Q: What does PW6B95-D3(BJ)//ωB97X-D3(BJ) give for the reactant complex of the gas-phase reaction MoH2Cp2 + Si(OOH)(OSiH3)3 → MoH(OOSi(OSiH3)3)Cp2 + H2 (singlet; second reactant: a molecular model of a hydroperoxide; surface modeled: silica) (remark: not checked against measurements)?
A: The enthalpy minus the summed enthalpies of the isolated reactants, all at 298 K is -55.1 kJ/mol.

Task: estimate the PW6B95-D3(BJ)//ωB97X-D3(BJ) result for the product complex of the gas-phase ligand exchange MoO2F2 + Al(N(CH3)2)3 → MoO2(N(CH3)2)F + Al(N(CH3)2)2F (singlet spin state) (remark: not checked against measurements).
Answer: enthalpy minus the summed enthalpies of the isolated reactants, all at 298 K -271.6 kJ/mol

Task: estimate the PW6B95-D3(BJ)//ωB97X-D3(BJ) result for the reactant complex of the gas-phase reaction Hf(CH3O)(MeCp)2(CH3) + Si(O)(OSiH3)2 → Hf(OSi(OSiH3)2(cyclo[C(CH3)CHCHCHCH]))(CH3O)(MeCp)(CH3) (singlet; second reactant: a molecular model of a silanone, which is an Si=O; surface modeled: silica) (remark: not checked against measurements).
Answer: enthalpy minus the summed enthalpies of the isolated reactants, all at 298 K -38.4 kJ/mol

Q: What does PW6B95-D3(BJ)//ωB97X-D3(BJ) give for the reactant complex of the gas-phase abstraction Rh(acac)(cod) + CH3 → Rh(cyclo[CH2CH2CHCHCH2CHCHCH])(acac) + CH4 (doublet; acac: acetylacetonate, cod: 1,5-cyclooctadiene) (remark: not checked against measurements)?
A: The enthalpy minus the summed enthalpies of the isolated reactants, all at 298 K is -37.7 kJ/mol.

Q: What does r2SCAN-D4//ωB97X-D3(BJ) give for the reactant complex of the gas-phase insertion Mo((CH3)3CN)2Cl2 + SiF2 → Mo((CH3)3CN)2(SiClF2)Cl (singlet spin state) (remark: not checked against measurements)?
A: The enthalpy minus the summed enthalpies of the isolated reactants, all at 298 K is -30.2 kJ/mol.

Q: What does PW6B95-D3(BJ)//ωB97X-D3(BJ) give for the reactant complex (RC) of MoO2I2 + CH3CH(CH3)OH → MoO2(CH3CH(CH3)O)I + HI, a gas-phase protolysis (singlet spin state) (remark: not checked against measurements)?
A: The enthalpy minus the summed enthalpies of the isolated reactants, all at 298 K is -45.8 kJ/mol.

Task: estimate the r2SCAN-D4//ωB97X-D3(BJ) result for the reactant complex of the gas-phase ligand exchange W(CH3)3F3 + Al(CH3)3 → W(CH3)4F2 + Al(CH3)2F (singlet) (remark: not checked against measurements).
Answer: enthalpy minus the summed enthalpies of the isolated reactants, all at 298 K -57.3 kJ/mol

Q: What does r2SCAN-D4//ωB97X-D3(BJ) give for the reactant complex of the gas-phase reaction Ru(C2H5)Cp(CO)2 + Si(NH2)(OSiH3)3 → Ru(NH2)Cp(CO)2 + Si(OSiH3)3(CH2CH3) (singlet; second reactant: a molecular model of an amino group on oxide; surface modeled: silicon oxynitride) (remark: not checked against measurements)?
A: The enthalpy minus the summed enthalpies of the isolated reactants, all at 298 K is -24.3 kJ/mol.